| formula | case | functional | remark | result |
|---|---|---|---|---|
| hydroxylated α-Al2O3(0001) (15.3 bridging OH nm⁻²) | reaction O-AlMeCl* + H2O2 → O-AlCl(OMe)* + H2O (oxidant's insertion; following O-H* + AlMe2Cl → O-AlMeCl* + CH4; the grafted Al is bonded to one O and two OH of the surface), 1.37 nm² cell | r2SCAN+rVV10 | not checked against measurements; a structure isn't fully relaxed | activation barrier (from the adsorbed state) 0.51 eV; transition-state energy (relative to the separated reactants) -0.36 eV; reverse barrier (from the adsorbed products) 4.50 eV |
| Si(100)-(2×1):H (one H per dimer atom) | reaction Si-H* + SiH2(NHtBu)2 → Si-SiH2(NHtBu)* + tBuNH2 (ligand exchange on a hydrogen-ended surface), 1.18 nm² cell | HSE06-D3(BJ)//r2SCAN+rVV10 | not checked against measurements; a lower path may exist; crowded by its periodic images; the saddle may be that of another motion | activation barrier (from the adsorbed state) 1.18 eV; transition-state energy (relative to the separated reactants) 0.47 eV; reverse barrier (from an intermediate) 0.84 eV; overall barrier (largest rise from any state to a later one, desorption included) 1.18 eV |